CuMg2AlS4 (I-42m, no. 121) | r²SCAN+D3(BJ)-ATM | atomic volume 20 A^3/atom